Computed values

trigonal CdI<sub>2</sub> (P-3m1), nanosheet, 2 layers; PBEsol+D3(BJ); electron affinity (EA): 4.00 eV
tetragonal Cs<sub>4</sub>KCuO<sub>2</sub>Se (P4/mmm), neutral Cu on the Se site, 36-atom cell; DD-r2SCANH; largest local spin magnetic moment μ<sub>spin</sub>: 0.123 μ_B
orthorhombic SnGe<sub>11</sub> (C222), neutral Ge interstitial, 24-atom cell; GGA-PBEsol; density of states within about 0.4 eV of the Fermi energy: 0.281 states/eV per atom
tetragonal Zr<sub>2</sub>Pt<sub>9</sub>Sn (P4/mmm), Cu substitutional on Pt (site 2 of 4), 1 in 18; HSE; substitutional energy: 1.24 eV
(11-20)-oriented hexagonal PbTe surface (P6<sub>3</sub>/mmc), 9.0 Å film; r²SCAN; electron affinity (EA): 3.79 eV; vs experimental value: PbTe (phase not stated): electron affinity = 4.6 eV (77 K)
monoclinic RbAuI<sub>4</sub>O<sub>12</sub> (C2), neutral vacancy on the I sublattice (site 2 of 2), 36-atom cell; WC; M<sub>tot</sub> per cell: 1 μ_B; largest local spin magnetic moment μ<sub>spin</sub>: 0.279 μ_B
(10-10)-oriented rhombohedral Ba<sub>2</sub>Pt<sub>2</sub>Al surface (R-3m), 7.5 Å film; SCAN+rVV10 (remark: doubtful: it includes the strain energy of another functional's geometry); surface energy per unit area: 0.88 J/m2
(001)-oriented scheelite-type CsTcO<sub>4</sub> surface (I4<sub>1</sub>/a), 3.5 Å film; r²SCAN; average nearest-neighbor distance ⟨d<sub>NN</sub>⟩: 1.929 Å; film thickness measured between the outermost atomic centers: 1.958 Å; shortest interatomic distance: 1.711 Å